First-principles data

formula; symmetry; functional; result
Sc5IrAl4; P4/mmm; r2SCAN; "colour parameter L* 81; CIELAB a* -1; b* 5; C*_ab 5"
LiScSnF6; P312; r2SCAN + spin-orbit coupling; "valence-band spin splitting Δ_v 0.00 meV; conduction-electron spin splitting 0.00 meV; conduction-band spin-splitting coefficient α 0.10 eV Å"
NbMnPd4; C2/m; r2SCAN; "orbital-resolved DOS at E_F for Nb 4d (eV⁻¹ per Nb atom) 1.14; orbital-resolved DOS at E_F for Mn 3d (eV⁻¹ per Mn atom) 0.26; orbital-resolved DOS at E_F for Pd 4d (eV⁻¹ per Pd atom) 0.27"
AgMg(SO4)2; C2/m; r2SCAN; elastic constant C46 61.2 GPa
Sc5Mg2RuRh2; P4/mbm; r2SCAN; "ε″ (interband, 3 eV) 14; ε″ (interband, 5 eV) 7.7"
La2CoO5; P1; HSE06; theoretical E_gap 1.69 eV
HfTiRh2; Cmcm; r2SCAN; mean ε2 over 800–2500 nm (interband only, no Drude term) 38
MgZrIrPd; F-43m; r2SCAN; "orbital-resolved DOS at E_F for Zr 4d (eV⁻¹ per Zr atom) 0.66; orbital-resolved DOS at E_F for Ir 5d (eV⁻¹ per Ir atom) 0.39; orbital-resolved DOS at E_F for Pd 4d (eV⁻¹ per Pd atom) 0.28"